CuY3GeS7(10-10) slab (P6_3), terminated by S over S and Y, from the bulk band edges
functional: r2SCAN meta-GGA
CBM depth below vacuum: 3.68 eV

Zn4P6ON12 (I-43m), N on Zn's site
functional: HSE06 hybrid DFT
transition level ε(-1/-2) measured from the VBM: 3.62 eV
transition level ε(-1/-2) measured down from the CBM: 1.02 eV
transition level ε(-2/-3) measured from the VBM: 4.53 eV
transition level ε(-2/-3) measured down from the CBM: 0.11 eV

TiSe2O6 (P2_1/c), vanadium-on-titanium substitution, in the growth that favours it most
functional: r²SCAN with HSE06 band edges
formation energy in the +1 charge state with the Fermi level at the valence band maximum: -1.77 eV
formation energy in the 0 charge state with the Fermi level at the valence band maximum: 0.17 eV
formation energy in the -1 charge state with the Fermi level at the valence band maximum: 2.98 eV

NaBS2 (R-3c), sulfur antisite on the boron site (S_B)
functional: r²SCAN with HSE06 band edges
transition level ε(0/-1) measured from the VBM: 1.58 eV
transition level ε(0/-1) measured down from the CBM: 1.91 eV

Ga4SnSb2Se (I-42m), Sb on Se's site
functional: r²SCAN+rVV10 with HSE06 band edges
transition level ε(0/-1) measured from the VBM: 0.02 eV
transition level ε(0/-1) measured down from the CBM: 0.65 eV

C18H6F6N2O4 (P2_1/c), nitrogen-site vacancy (V_N), in equilibrium with the phases into which the crystal would decompose
functional: r²SCAN+rVV10 with HSE06 band edges
formation energy ΔEf with the Fermi level at the center of the bandgap: 1.27 eV

B-type Tb2Si2O7(001) slab, terminated by O over 2 O, from the bulk band edges
functional: r2SCAN meta-GGA
remark: 4f levels left out
ionization potential: 6.59 eV

Mg2GeSiN4 (Pmn21), Ge on Mg's site, in the growth that favours it most
functional: r²SCAN with HSE06 band edges
remark: further charges may be stable
formation energy in the +2 charge state with the Fermi level at the valence band maximum: -1.92 eV
formation energy in the +1 charge state with the Fermi level at the valence band maximum: 1.14 eV
formation energy in the 0 charge state with the Fermi level at the valence band maximum: 4.16 eV